DFT results

O-deficient site (V_O) with added N close to the a-Al<sub>2</sub>O<sub>3</sub>/a-InGaZnO<sub>4</sub> interface (0.7 Å deep in a-InGaZnO<sub>4</sub>, measured from interface 2) was studied in HISS (remark: one site in one model; a metastable level in HSE06; the glass itself may hold the carrier; the passivant doesn't stay bonded at the defect; includes a wider rearrangement of the stack; an unsure charge correction; the same calculation in HSE06 missed its lab check), where its transition level above valence band of amorphous InGaZnO4 (+4/+3) equals 2.86 eV.
N replacing O near the interface of an amorphous SiO<sub>2</sub> layer on amorphous InGaZnO<sub>4</sub> (site in the amorphous InGaZnO<sub>4</sub> film, 1.3 Å off interface 1, bonds to 1 gallium and 2 indium) was studied in HSE06 (remark: one site in one model; one charge is only metastable; the glass itself may hold the carrier; includes a wider rearrangement of the stack; not converged with the cell's size; an unsure charge correction; this method missed its lab check), where its transition level above valence band of amorphous InGaZnO4 (+4/+3) equals 2.68 eV, its transition level below conduction band of amorphous InGaZnO4 (+4/+3) equals -0.06 eV, its transition level above valence band of amorphous SiO2 (+4/+3) equals 3.06 eV and its transition level below conduction band of amorphous SiO2 (+4/+3) equals 4.41 eV.